Task: estimate the DFT (LDA) result for Sc2SeTe2 (R3m).
Answer: elastic stiffness constant C13 15.13 GPa, elastic stiffness constant C33 47.88 GPa, elastic stiffness constant C44 11.95 GPa and Poisson's ratio (Hill) 0.256

Q: What does SevenNet-0 (machine-learned potential) give for the copper barium hydride CuBaH3 (Pm-3m)?
A: The enthalpy of formation is -0.29 eV atom⁻¹.

Task: estimate the PW91 result for B2 RhAl (Pm-3m).
Answer: density of states within about 0.2 eV of the Fermi energy 0.272 states/eV per atom and average Fermi velocity 5.688 10⁵ m/s

Q: What does RPBE give for beta-Si3N4 (under uniaxial strain of +2.4% in the [11-20] direction)?
A: The calculated band gap Eg is 4.48 eV.
In the lab, unstrained Si3N4 (amorphous) shows a band gap of 5.0 eV (stoichiometric).